Computed values

Calculations on an isolated pair of neutral Si and Ar atoms (lowest electronic state found, relative to the separate atoms) with scalar-relativistic Hartree-Fock (remark: not checked against measurements) yield a V(r = 1.6 Å) of 7.755 eV, a V(r = 1.8 Å) of 3.852 eV, a V(r = 2 Å) of 2.035 eV, a V(r = 2.2 Å) of 1.125 eV, a V(r = 2.4 Å) of 0.636 eV and a V(r = 2.6 Å) of 0.360 eV.
With r2SCAN+rVV10, we obtain for MoOCl4 adsorbed on the amorphous Al2O3 surface carrying 7.2 OH per square nanometre (molecular adsorption, coverage 0.90 nm⁻²) (remark: one small patch, and a learned potential made the glass; the surface is metastable, as it has a lower form) a surface preparation energy (distortion to the adsorption geometry) of 0.24 eV, a distortion energy of the adsorbate, E_dist,ads of 0.35 eV, an adsorbate-surface interaction energy relative to the deformed fragments of -2.19 eV, a nonlocal dispersion contribution to the adsorption energy of -0.46 eV, a ΔZPE of adsorption of 0.01 eV and a highest harmonic wavenumber of the adsorbate of 1030 cm^-1.